Calculated properties

amorphous SiO2 with 4.1 OH per nm², reaction O-H* + HfCp(NMe2)3 → O-Hf(C5H5)(NMe2)2* + HNMe2 (HfCp(NMe2)3 = (cyclopentadienyl)tris(dimethylamido)hafnium) at a full inhibitor layer of butyl(dimethylamino)dimethylsilane (bound by SiMe2(nBu)(NMe2) + H* → SiC6H15* + C2H7N; 2.1 per nm²), less one molecule per cell,, 1.45 nm² cell, gas at 10 Pa by transition-state theory on r2SCAN+rVV10 (remark: not checked against measurements; an unconfirmed saddle; one patch of a glass that a learned potential made; the slab has a lower form; with estimated vibrations) -> Arrhenius activation energy of the reaction from the adsorbed state (250 °C) 0.09 eV, log10 of the prefactor of the reaction from the adsorbed state in s⁻¹ (250 °C) 11.7, log10 of the rate constant of the reaction from the adsorbed state in s⁻¹ (250 °C) 10.9, log10 of the reverse rate constant in s⁻¹ (250 °C) 4.7, log10 of the reaction probability per collision (250 °C) -0.1
bare TiN(100) surface, reaction MoO2Cl2 → MoO2Cl* + Cl* at a full inhibitor layer of bis(dimethylamino)dimethylsilane (bound by SiMe2(NMe2)2 → SiC4H12N* + C2H6N*; 1.1 per nm²), less one molecule per cell,, cell footprint 1.78 nm², gas pressure set to 10 Pa by transition-state theory on optB88-vdW//r2SCAN+rVV10 (remark: not checked against measurements; its electronic state is in doubt; with estimated vibrations) -> Arrhenius activation energy of the reaction from the adsorbed state (400 °C) 0.86 eV, log10 of the rate constant of the reaction from the adsorbed state in s⁻¹ (400 °C) 6.8, log10 of the reverse rate constant in s⁻¹ (400 °C) 10.4, log10 of the forward rate per site in s⁻¹, ignoring the reverse reaction (400 °C) 4.2
bare (111) face of copper, reaction [C2H5O]* + Hf(NEtMe)4 → NEtMe* + [C2H5O]Hf(NEtMe)3 (Hf(NEtMe)4 = tetrakis(ethylmethylamido)hafnium) at a full inhibitor layer of ethanol (bound by EtOH → C2H5O* + ½ H2; 4.7 per nm²), cell footprint 1.48 nm², gas pressure set to 10 Pa by transition-state theory on rev-vdW-DF2//r2SCAN+rVV10 (remark: not checked against measurements; from a constrained structure, not a true saddle; with estimated vibrations) -> Arrhenius activation energy of the reaction from the adsorbed state (250 °C) 0.99 eV, log10 of the rate constant of the reaction from the adsorbed state in s⁻¹ (250 °C) 2.8, log10 of the reaction probability per collision (250 °C) -12.6
bare (0001) face of ruthenium, reaction Ru(tmm)(CO)3 → C7H5O3Ru* + H* (by C-H scission; Ru(tmm)(CO)3 = tricarbonyl(trimethylenemethane)ruthenium) at a full inhibitor layer of thiophene (bound by thiophene → C4H4S*; 2.5 per nm²), less one molecule per cell,, cell footprint 1.57 nm², gas pressure set to 10 Pa by transition-state theory on rev-vdW-DF2//r2SCAN+rVV10 (remark: not checked against measurements; from a constrained structure, not a true saddle; the rate leaves out the wait in a deeper state, so may be far too fast; the top may be a constrained point on the way into the layer; with estimated vibrations) -> Arrhenius activation energy of the reaction from the adsorbed state (250 °C) 0.30 eV, log10 of the rate constant of the reaction from the adsorbed state in s⁻¹ (250 °C) 10.0, log10 of the reverse rate constant in s⁻¹ (250 °C) -1.6, log10 of the reaction probability per collision (250 °C) -2.2